According to r2SCAN, intermetallic CrMn2Ru (space group Fm-3m) has a Cr 3d orbital occupancy per atom of 4.9, an EF-referenced center of mass of the occupied Cr 3d partial DOS of -2.50 eV, a Mn 3d orbital occupancy per atom of 5.6, an EF-referenced center of mass of the occupied Mn 3d partial DOS of -2.74 eV, a Ru 4d orbital occupancy per atom of 7.6 and an EF-referenced center of mass of the occupied Ru 4d partial DOS of -2.28 eV. According to r2SCAN, Li2Pt (space group P6/mmm) has a Pt 5d orbital occupancy per atom of 9.4 and an EF-referenced center of mass of the occupied Pt 5d partial DOS of -2.86 eV.